First-principles data

r2SCAN with half a core hole gives an O atom (neighbours Zn at 1.91 Å (which has 4 O), In at 2.09 Å (5 O), In at 2.18 Å (6 O), In at 2.27 Å (6 O)) in a-InGaZnO4 (defect-free, quenched sample 4, 1 eV broadening, energy scale calibrated to ZnO's measured peak) (remark: not checked against measurements; a learned potential made the glass) an O K-edge XANES peak height (absolute cross section, peak 1 of 3) of 1.36 Mb, a cross section at the 2nd of 3 maxima in the O K-edge NEXAFS of 1.03 Mb and an O K-edge XANES intensity at the top of peak 3 of 3 (as a cross section) of 0.82 Mb.